| Crystal | Symmetry | System | Method | Remark | Highest Γ-point phonon frequency [1/cm] |
|---|---|---|---|---|---|
| hcp copper | - | biaxial ε∥ = +4.5%, (0001) plane | ADP (force field) | without LO-TO splitting | 268 |
| iridium silver sulfide (IrAgS4) | P2/m | - | DFT-PBEsol | without LO-TO splitting | 433 |
| PtPdCu3 intermetallic | Imm2 | - | EAM (force field) | without LO-TO splitting | 245 |
| MnFe8Pt2Pd intermetallic | Amm2 | - | DFT-PBEsol | not the ground state; without LO-TO splitting | 290 |
| Fe3Pd intermetallic | Pmmn | - | EAM (force field) | without LO-TO splitting | 245 |
| BiSbTe | P4/nmm | - | DFT-PBEsol | without LO-TO splitting | 96 |
| LaCdIn5 intermetallic | P4/mmm | - | SevenNet-0 (machine-learned potential) | without LO-TO splitting | 121 |
| YNiMn intermetallic | Pmma | - | DFT-PBEsol | without LO-TO splitting | 329 |
| indium manganese zirconium sulfide (In2MnZr2S6) | C2/m | - | MACE-MPA-0 (machine-learned potential) | without LO-TO splitting | 298 |
| Xe | P63/mmc | at 4.5 GPa | rVV10 | without LO-TO splitting | 107 |
| RuNiAl intermetallic | P3m1 | - | DFT-PBEsol | without LO-TO splitting | 371 |
| La3Mg4Y intermetallic | P4/mmm | - | DFT-r2SCAN | without LO-TO splitting | 212 |